ilmenite-type MnVO3 in P-1, no. 2; r2SCAN+U; O vacancy formation energy E_vac at the surface: 4.68 eV
melilite-type Sr2CoGe2O7; r2SCAN+U; O vacancy formation energy E_vac at the surface: 3.07 eV
monoclinic Ni2V4O9 in Cc, no. 9; r2SCAN+U; O vacancy formation energy E_vac at the surface: 3.57 eV
AgGaV2O7 in P-1; r2SCAN+U; O vacancy formation energy E_vac at the surface: 3.22 eV